First-principles data

At the r2SCAN meta-GGA level, Ni in solid solution in diniobium nitride in P-31m, no. 162 (element-rich limits at μ_i = μ_i(pure element) or where a vacancy formation energy reaches zero, other compounds neglected) (remark: this method missed its lab check) shows an equilibrium activation energy Q for diffusion via Nb vacancies in the Nb-rich limit, measured from its lowest-energy site of 5.72 eV and an activation energy for Nb-vacancy-mediated diffusion at equilibrium under N-rich conditions, referenced to the most stable site of 3.90 eV.